Simulation summary

r²SCAN gives Ag2Cu2Ga6O9 [P21/m] (wavelength: 808, thickness: 10) a polarization contrast in reflectance at 808 nm of 15 points, a spectrally averaged (400–700 nm) volume-normalised absorption of a small nanosphere in water of 28.7 μm² per μm³, a spectrally averaged (700–1350 nm) volume-normalised absorption of a small nanosphere in water of 27.8 μm² per μm³ and a mean interband contribution to Im ε between 800 and 2500 nm of 8.2.